Calculated properties

- corundum (Al₂O₃), Hg incorporated on the Al sublattice, net spin 1 μB at charge 0 and 0 μB at charge -1: r²SCAN (remark: such values missed their lab check) E(q = 0, Req of q = -1) − E(q = 0, Req of q = 0) 0.91 eV, Huang–Rhys S of the final charge state 0 after a vertical transition at the geometry of charge state -1 30, energy of the effective phonon mode at charge 0, 1D configuration coordinate for the 0/-1 transition 20 meV, E(q = -1, Req of q = 0) − E(q = -1, Req of q = -1) 1.10 eV, Huang–Rhys S of the final charge state -1 after a vertical transition at the geometry of charge state 0 39, energy of the effective phonon mode at charge -1, 1D configuration coordinate for the 0/-1 transition 20 meV
- wurtzite AlN, defect pair of an Al vacancy and Ga incorporated on the Al sublattice, net spin 1 μB at charge -2 and 0 μB at charge -3, in a metastable form at charge -2: HISS (remark: such values missed their lab check) E(q = -2, Req of q = -3) − E(q = -2, Req of q = -2) 0.86 eV, Huang–Rhys S of the final charge state -2 after a vertical transition at the geometry of charge state -3 16, energy of the effective phonon mode at charge -2, 1D configuration coordinate for the -2/-3 transition 46 meV, E(q = -3, Req of q = -2) − E(q = -3, Req of q = -3) 0.90 eV, Huang–Rhys S of the final charge state -3 after a vertical transition at the geometry of charge state -2 16, energy of the effective phonon mode at charge -3, 1D configuration coordinate for the -2/-3 transition 48 meV